First-principles data

Crystal & Space group & Case & Method & Remark & Result \\
\hline
(100) KAgInCl$_{6}$ surface & #5 & 3.5 Å film & DFT-PBEsol & - & density of states N(E) averaged over approximately E$_{F}$ ± 0.2 eV 0.201 states/eV per atom \\
(100) WPd$_{2}$ surface & #71 & 4.1 Å film & DFT-PBEsol & doubtful & density of states N(E) averaged over approximately E$_{F}$ ± 0.2 eV 1.127 states/eV per atom \\
Zr2ZnAl & - & (010) film, about 8 Å thick (on the ordered crystal's own axes), with Sn for the outermost Al & optB88-vdW & - & density of states N(E) averaged over approximately E$_{F}$ ± 0.2 eV 1.180 states/eV per atom \\
La$_{2}$Sc & - & (110) slab, about 10 Å thick, with Ag for the outermost La & DFT-HSE06 & - & density of states N(E) averaged over approximately E$_{F}$ ± 0.2 eV 0.925 states/eV per atom \\
(001) WAg surface & #67 & 9.3 Å film & WC & - & density of states N(E) averaged over approximately E$_{F}$ ± 0.2 eV 0.592 states/eV per atom \\
MgZr2 & C2/m & (10-11) surface, 13.7 Å film & DFT-HSE06 & - & density of states N(E) averaged over approximately E$_{F}$ ± 0.2 eV 0.637 states/eV per atom \\
(100) Pt$_{2}$AuGa$_{2}$ surface & #127 & 14.8 Å film & DFT-r2SCAN & - & density of states N(E) averaged over approximately E$_{F}$ ± 0.2 eV 0.246 states/eV per atom \\
Ta2NbGa2 & P4/mbm & (100) surface, 10.3 Å film & DFT-r2SCAN & - & density of states N(E) averaged over approximately E$_{F}$ ± 0.2 eV 0.648 states/eV per atom \\
Ta6Al7 & - & (10-11) film, about 13 Å thick, with Ge for the outermost Al & DFT-HSE06 & - & density of states N(E) averaged over approximately E$_{F}$ ± 0.2 eV 0.458 states/eV per atom \\
(100) NbRhAu surface & #107 & 8.4 Å film & r²SCAN+D3(BJ) & - & density of states N(E) averaged over approximately E$_{F}$ ± 0.2 eV 0.816 states/eV per atom \\
Ti$_{2}$CrCo & #225 & - & vdW-DF-C09 & - & density of states N(E) averaged over approximately E$_{F}$ ± 0.2 eV 0.979 states/eV per atom; average Fermi velocity 2.745 10⁵ m/s; spin polarization around the Fermi energy -46.55 %; maximum spin magnetic moment on a single atom 0.607 μ_B \\
RhPt & #166 & - & rMS-RPBEl & - & density of states N(E) averaged over approximately E$_{F}$ ± 0.2 eV 1.565 states/eV per atom; average Fermi velocity 3.970 10⁵ m/s \\
(110) Ti$_{4}$Ru$_{5}$Ga surface & #123 & 8.6 Å film & DFT-PBEsol & - & density of states N(E) averaged over approximately E$_{F}$ ± 0.2 eV 0.724 states/eV per atom \\
PdPtGe & I-4m2 & (100) surface, 6.0 Å film & rVV10 & - & density of states N(E) averaged over approximately E$_{F}$ ± 0.2 eV 0.321 states/eV per atom \\
Sr$_{2}$PtZn & #11 & - & HSE12 & - & density of states N(E) averaged over approximately E$_{F}$ ± 0.2 eV 0.405 states/eV per atom \\
(10$\bar{1}$0) Zr$_{3}$Rh$_{2}$PdAl$_{3}$ surface & #189 & 6.2 Å film & TASK & - & density of states N(E) averaged over approximately E$_{F}$ ± 0.2 eV 0.838 states/eV per atom \\
ScTeSe4 & C2/m & sheet, 1 layer & DFT (LDA) & - & density of states N(E) averaged over approximately E$_{F}$ ± 0.2 eV 0.598 states/eV per atom \\
(11$\bar{2}$0) PtNiAgAl$_{3}$ surface & #156 & 8.6 Å film & EV93 & - & density of states N(E) averaged over approximately E$_{F}$ ± 0.2 eV 0.432 states/eV per atom \\
FeIr$_{5}$ & #8 & - & DFT (LDA) & - & density of states N(E) averaged over approximately E$_{F}$ ± 0.2 eV 1.161 states/eV per atom; spin polarization around the Fermi energy 11.82 %; maximum spin magnetic moment on a single atom 2.497 μ_B \\
Nb$_{4}$RhPt$_{3}$ & #123 & - & r²SCAN+SOC & - & density of states N(E) averaged over approximately E$_{F}$ ± 0.2 eV 0.673 states/eV per atom \\
(001) orthorhombic YPdAl surface & - & 7.7 Å film & DFT-PBEsol & - & density of states N(E) averaged over approximately E$_{F}$ ± 0.2 eV 0.778 states/eV per atom \\
(001) NiBi$_{2}$O$_{6}$ surface & #136 & 14.7 Å film & DFT-HSE06 & - & density of states N(E) averaged over approximately E$_{F}$ ± 0.2 eV 0.088 states/eV per atom; spin polarization around the Fermi energy 92.39 %; maximum spin magnetic moment on a single atom 1.654 μ_B \\
(001) LaSn surface & #63 & 13.2 Å film & DFT-HSE06 & - & density of states N(E) averaged over approximately E$_{F}$ ± 0.2 eV 0.484 states/eV per atom \\
iron tetranitride (FeN$_{4}$) & #2 & (110) surface plane, 3.6 Å film & PBEsol+SOC & - & density of states N(E) averaged over approximately E$_{F}$ ± 0.2 eV 0.202 states/eV per atom; maximum spin magnetic moment on a single atom 2.295 μ_B; magnitude of the largest atomic orbital magnetic moment 0.056 μ_B \\